CH3C(C)CHC(CH2)CH3* → CH3C(C)CHC(CH)CH3* + H* on Ru(0001)
functional: rev-vdW-DF2
C-H distance in the transition state (breaking bond): 1.48 Å
magnitude of the transition state's imaginary frequency (rigid slab): 803 cm-1
net Bader charge on the adsorbate in the transition state: -0.82 e
zero-point correction to the forward barrier: -0.12 eV

CH3C(C)O* → CH2C(C)O* + H* on Mo(110)
functional: rev-vdW-DF2
C-H distance in the transition state (breaking bond): 1.51 Å
magnitude of the transition state's imaginary frequency (rigid slab): 896 cm-1
net Bader charge on the adsorbate in the transition state: -1.67 e
zero-point correction to the forward barrier: -0.15 eV